Calculated properties

ordered SnS0.5Te0.5Se in Cm by r²SCAN+rVV10 → effective mass of electrons 0.47 m0
KCuC2 in P4/mmm by HISS+SOC → effective mass of electrons 0.57 m0
ZrZn2O4 in Fd-3m by DFT-PBEsol → effective mass of electrons 0.37 m0
Al2GaN3 in I-4m2, under biaxial strain of -2% in the (001) plane by DFT (LDA) → effective mass of electrons 0.38 m0
Sn2PbO6 in Cm by WC → effective mass of electrons 0.22 m0
AgBiSBr2 in Cmcm by DFT-r2SCAN → effective mass of electrons 0.34 m0
MgSbAs in I212121 by DFT-r2SCAN → effective mass of electrons 0.19 m0
HfZnO3 in R-3 by DFT-r2SCAN → effective mass of electrons 0.41 m0
LaHfSbO6 in P312 by r²SCAN+D3(BJ)-ATM → effective mass of electrons 0.55 m0
TlAsSe2 in R3m by DFT-r2SCAN → effective mass of electrons 0.15 m0
Al2ZnSrO5 in C2 by DFT-r2SCAN → effective mass of electrons 0.39 m0
AlIn5P4As2 in P3m1 by DFT-r2SCAN → effective mass of electrons 0.08 m0
BiLu2PO6 in R3m by AK13 (remark: doubtful) → effective mass of electrons 1.88 m0
BiAs2PS6 in Pm by rVV10 → effective mass of electrons 0.52 m0
InYSe2 in R3m by DFT-PBEsol (remark: doubtful: the gap is so narrow that the bands may be inverted) → effective mass of electrons 0.36 m0
ordered MgS0.25Te0.75 in P3m1 by DFT-PBEsol → effective mass of electrons 0.22 m0
Al2MgGeO6 in R3 by r²SCAN+D3(BJ)-ATM → effective mass of electrons 0.42 m0
Cu2BeGeSe3S in Cm by DFT-HSE06 → effective mass of electrons 0.31 m0
Ga4HgP4Se in R3m by DFT-r2SCAN → effective mass of electrons 0.11 m0
Hg4Cd2SeS5 in Cm by DFT-r2SCAN → effective mass of electrons 0.04 m0
LaCaNaCl6 in P3 by HISS → effective mass of electrons 1.19 m0
InScS2 in P63/mmc by DFT-HSE06 → effective mass of electrons 0.40 m0
Ca3BBiO3 in P63/mmc by DFT-PBEsol → effective mass of electrons 0.20 m0
InLuK2O4 in P2/m by DFT-r2SCAN → effective mass of electrons 0.35 m0